Compound; Symmetry; Functional; Mean Bader charge (Hf) [e]; Mean Bader charge (Au) [e]; Mean Bader charge (N) [e]
Hf3AuN; Cmcm; DFT-r2SCAN; 1.45; -2.31; -2.04